{"compound": "wurtzite AlN", "space_group": "P63mc", "system": "Sc on Al's site next to interstitial N, charge 0, spin 1/2, about Cs symmetry, nucleus: Al with 4 N at 1.87 to 1.90 Å, 4.57 Å from the atom with the most spin, mean of 2 alike", "method": "DD-PBE0 on HSE06 geometries", "remark": "rough, as it's sensitive to the k-mesh; the isotropic part lacks core polarization", "isotropic ²⁷Al HFCC [MHz]": 4.51, "b(²⁷Al) = (A_∥ − A_iso)/2 [MHz]": 0.35}
{"compound": "alpha-Al2O3", "space_group": "R-3c", "system": "La on Al's site next to interstitial O, charge -1, spin 1/2, about C1 symmetry, nucleus: Al with 7 O at 1.84 to 2.12 Å, 1.85 Å from the atom with the most spin", "method": "HSE06", "remark": "this charge is never the stable one; the isotropic part lacks core polarization", "isotropic ²⁷Al HFCC [MHz]": -29.8, "b(²⁷Al) = (A_∥ − A_iso)/2 [MHz]": 1.29}